First-principles data

Crystal	Space group	Functional	Result
Ca1 P4	P2_1/c, monoclinic	HSE06	calculated Eg^dir 1.71 eV; calculated band-gap energy (incl. SOC) 1.08 eV
Ce1 La2 S6 Tl3	C2/m, monoclinic	r2SCAN+rVV10	hull distance 6 meV atom⁻¹; cohesive energy 4.91 eV atom⁻¹; ρ_calc 5.92 g/cc; E_form (SOC) -1.677 eV atom⁻¹
Bi1 C1 F1 O3	P-62m, hexagonal	r2SCAN	average Bader volume per Bi atom 15.9 Å3; average Bader volume per C atom 3.0 Å3; average Bader volume per O atom 13.2 Å3; average Bader volume per F atom 12.1 Å3
SrAu4Al8Si	I4/mmm	r2SCAN	ε2^inter(0.5 eV) 112; ε2^inter(0.75 eV) 60; ε2^inter(1 eV) 28; ε2^inter(1.25 eV) 15; ε2^inter(1.5 eV) 8.8; ε2^inter(2 eV) 7.4
C8H8N2O2	P-1, triclinic	r2SCAN+rVV10	average electron effective mass 2.10 mₑ
ordered Ba0.8Ca0.2TiO3	P4/mmm, tetragonal	r2SCAN shifted to the HSE06 gap	direct-transition absorption onset at α = 1 × 10⁴ cm⁻¹ 3.41 eV; calculated E_onset − Eg 0.21 eV; direct-transition absorption onset at α = 10 × 10⁴ cm⁻¹ 3.85 eV; 589 nm absorption coefficient due to k-conserving transitions 0.00 per μm; ideal solar cell efficiency for a 0.5 μm thick absorber with direct absorption only 1.5 %
K1 Nb4 O6	P4/mmm, tetragonal	r2SCAN	NN Nb–O separation 1.99 Å; NN K–O separation 2.90 Å
Mn4As3	C2/m	r2SCAN	shear modulus μ 37.7 GPa; tensile modulus 94.8 GPa; transverse contraction ratio 0.26; ρ_calc 6.16 g/cc; bulk modulus under hydrostatic loading 65.2 GPa; universal anisotropy index A^U 0.21
Au1 Ca4 Zn3	Pmm2, orthorhombic	r2SCAN	minimum Zn–Zn interatomic distance 2.59 Å; NN Au–Zn separation 2.65 Å; NN Ca–Zn separation 3.13 Å; NN Ca–Au separation 3.14 Å
Eu2 S4 Sn1	Pbam, orthorhombic	r2SCAN+rVV10	volume scaling exponent of the magnetic moment 0.01; bulk modulus under hydrostatic loading 63.2 GPa
Nb1 Ni6 Zr1	P-6m2, hexagonal	r2SCAN	bare intraband plasma frequency ħω_p 2.95 eV; minimum unscreened plasma energy over polarizations 2.66 eV; lowest plasmon frequency 10.43 eV; solar-weighted absorptance of an optically thick sample 39 %; visible light transmission (VLT) through a 10 nm film 10 %; hyperbolic window width 0.00 eV
Br8 Cd1 K6	Fm-3m, cubic	r2SCAN+rVV10	E(VB) − E(VB−1) 0.00 eV